Calculated properties

formula  space group  system  theory  remark  result
amorphous SiO2 surface bearing 4.1 OH groups per nm²  -  bis(ethylcyclopentadienyl)ruthenium adsorbed on a full inhibitor layer of 1,2,4-triazole (bound by triazole + OH* → C2H2N3* + H2O; 3.4 per nm²), 1.45 nm² cell, gas at 10 Pa  transition-state theory on optB88-vdW//r²SCAN+rVV10  not checked against measurements; one patch of a glass that a learned potential made; the slab has a lower form; with estimated vibrations  log10 θ_eq of the intact molecule at 250 °C, neglecting reactions -5.4
zinc blende gallium monoarsenide  F-43m  antimony substituting for gallium, charge +2, no free-carrier scattering, 1e20 defects/cm³  HSE06 (partly with r²SCAN force constants) + T-matrix and Boltzmann transport  the same calculation in r2SCAN missed its lab check on dopants that give free carriers; the change in the bonds probably reaches beyond the atoms calculated; from a small supercell, whose images affect the defect strongly  phonon thermal conductivity at 300 K with the defect's mass mismatch but unchanged force constants 37.7 W/(m K)
titanium monoaluminide (TiAl)  P4/mmm  freestanding 0.42-nm-thick (110)-oriented thin film, indices of the four-atom cell, 3 atomic layers, both faces Al-terminated, 300 K, current along [001]  RPBE on rescaled r²SCAN geometries  not checked against measurements  ballistic-limit G/W 3.29 G₀/nm; ballistic conductance per unit cross-sectional area 0.598 ×10¹⁵ S/m²; Sharvin conductance per unit area relative to the bulk value 0.835; conductivity normalised by its bulk value at the same constant τ 0.756
monoclinic zirconium oxide  P21/c  nitrogen interstitial, charge 0, spin 1/2, about C1 symmetry, nucleus: N with 1 O at 1.38 Å and 3 Zr at 2.20 to 2.74 Å, part of the defect and with the most spin  HSE06  this charge is never the stable one  p-orbital spin population in the atom's PAW sphere 0.477 electrons